When sodium on the hafnium site in m-HfO2 (net spin moment: 3 μB for charge +2, 2 μB for charge +1) is calculated with HISS (remark: the spin is unsure; the same atoms are lower as another defect; from an extrapolated curve; such values missed their lab check), the relaxation energy (charge +2, from the geometry of charge +1) is 1.35 eV and the Huang Rhys factor (charge +2, from the geometry of charge +1) is 43.